DFT-HSE06 run on Ga3AlS6 (Cm, No. 8) finished: calculated band gap = 3.81 eV
r2SCAN+rVV10 run on SnScBa(100) surface (P4/nmm, No. 129), 5.0 Å thick film finished: calculated band gap = 0.00 eV
DFT-HSE06 run on Cu2GeTe3, thin (010)-oriented layer, thickness ≈ 13 Å finished: calculated band gap = 0.00 eV
HISS run on In2SeS (P63mc, No. 186), freestanding sheet, 1 monolayer finished: calculated band gap = 2.91 eV
DFT-r2SCAN run on AlZrMg, thin (10-10)-oriented layer, about 14 Å thick, orientation given in the ordered crystal's axes, with indium in place of the outermost aluminum finished: calculated band gap = 0.00 eV
HISS run on OsTe2(100) surface (Pnnm, No. 58), 5.3 Å thick film finished: calculated band gap = 0.00 eV
SCAN+rVV10 run on AlAu4(001) surface (I4/m, No. 87), 9.5 Å thick film finished: calculated band gap = 0.00 eV; vs experiment: bulk AlAu4 (P213): band gap = 0 eV (a metal, no gap)
DFT-HSE06 run on Ba3Au2Ge4 (C2/m), (001) surface, 9.0 Å film finished: calculated band gap = 0.00 eV
DFT-HSE06 run on In4Bi3LaO12 (Pm, No. 6) finished: calculated band gap = 3.97 eV
DFT-HSE06 run on Mg3IrCu (Cmcm), (010) surface, 16.4 Å film finished: calculated band gap = 0.00 eV
r2SCAN-L run on SnCdNa2S4 (I-4, No. 82) finished: calculated band gap = 2.25 eV
DFT-HSE06 run on Ta6Nb, (100) film, about 10 Å thick ({210} on the underlying cubic axes), with Zr for the outermost Ta finished: calculated band gap = 0.00 eV
DFT-HSE06 run on Pd5Se2(001) surface (C2/c, No. 15), 10.9 Å thick film finished: calculated band gap = 0.00 eV
HSE12 run on TiPd5Cu2 (I4/mmm), (100) surface, 9.8 Å film finished: calculated band gap = 0.00 eV
DFT (LDA) run on CuAu2, thin (001)-oriented layer, thickness ≈ 11 Å finished: calculated band gap = 0.00 eV
DFT-HSE06 run on AuNb2C (Cmcm, No. 63) finished: calculated band gap = 0.00 eV
HISS run on NiK2O2(110) surface (I4/mmm, No. 139), 8.3 Å thick film finished: calculated band gap = 4.87 eV
HSE03 run on TaSn (P213), (001) surface, 8.1 Å film finished: calculated band gap = 0.00 eV
DFT-PBEsol run on Co2Pt3Cu (P4/mmm), (101) surface, 7.8 Å film finished: calculated band gap = 0.00 eV
DFT-HSE06 run on AuBa2(100) surface (I4/mcm, No. 140), 7.8 Å thick film finished: calculated band gap = 0.00 eV
DFT-HSE06 run on perovskite CoYbO3(100) surface, 10.8 Å thick film (remark: 4f levels left out) finished: calculated band gap = 2.80 eV
GW (G₀W₀@PBEsol) run on MgZn3Cd6S2Te8 (P1) finished: calculated band gap = 1.36 eV
DFT-r2SCAN run on RhIr2(001) surface (Immm, No. 71), 12.1 Å thick film finished: calculated band gap = 0.00 eV
DFT-HSE06 run on Hg4CdSeTe4(010) surface (Imm2, No. 44), 6.8 Å thick film finished: calculated band gap = 1.17 eV